formula  symmetry  method  result
Ca2C2I  #2  r²SCAN  electric field gradient Vzz at I 8.25 ×10²¹ V/m²; asymmetry parameter of the electric field gradient at I 0.72; I NQCC (absolute value) 137 MHz; highest I NQR frequency 38.0 MHz
Zn2CoLa  #160  r²SCAN  minimum Co–Zn interatomic distance 2.48 Å; first-neighbor distance r(Zn–Zn) 2.58 Å; minimum La–Co interatomic distance 2.89 Å